DFT results

At the PBEsol level, Cl-substituted Cu site at the metastable Al-terminal θ-CuAl2(001)–Ta-terminal WC-type TaN(0001) coincidence-lattice interface (one solute atom per 1.08 nm², matched at 3:15 surface cells, rotated by 15°, TaN strained by 0.1% and -3.7%) (remark: not checked against measurements; an idealized interface, with no sites tried inside the TaN; the clean interface may be only metastable; may depend strongly on the coverage; the solute relaxes over 1 Å off that site) shows a segregation energy from its most stable form, off the lattice sites beside an empty Cu site, in bulk CuAl2 (negative if bound) (most stable site) of -1.89 eV.
At the r2SCAN level, S substituting for Cu at the (112)[1-10] symmetric tilt grain boundary in θ-CuAl2 (substituting on the most compressed Cu site, one solute atom per 0.83 nm²) (remark: not checked against measurements; the solute relaxes over 1 Å off that site) shows a segregation energy from its most stable form, off the lattice sites beside an empty Cu site, in bulk CuAl2 (negative if bound) of 0.06 eV.